## WReO6, sheet
GGA-PBEsol results
distance between the outermost atomic planes: 6.273 Å
unit-cell edge length a: 3.743 Å
unit-cell parameter b: 3.768 Å

## CaH2O2, two-dimensional structure
r²SCAN results
distance between the outermost atomic planes: 4.203 Å
unit-cell edge length a: 3.596 Å
average distance from the Ca site to its 6 nearest neighbors: 2.368 Å